Calculated properties

V_O + Cl near the interface of o-HfO₂(100) on amorphous SiO₂, 0.3 Å into the orthorhombic HfO2 from interface 1 by HISS (remark: one site in one model; a metastable level in HSE06; includes a wider rearrangement of the stack; the same calculation in HSE06 missed its lab check) => transition level above valence band of orthorhombic HfO2 (+2/+1) 1.10 eV, transition level above valence band of orthorhombic HfO2 (+1/0) 5.88 eV, transition level above valence band of orthorhombic HfO2 (0/-1) 4.46 eV
interstitial hydrogen close to the interface of o-HfO₂(100) with amorphous Al₂O₃, 0.2 Å into the amorphous Al2O3 from interface 1, bonded to 1 O at charge +1, bonded to 2 Al at charge -1 by r2SCAN (remark: one site in one model; a metastable level in HSE06; the H stays a proton, with its electrons on the stack's own atoms; its depth differs with its charge; the same calculation in HSE06 missed its lab check) => transition level above valence band of orthorhombic HfO2 (0/-1) 1.75 eV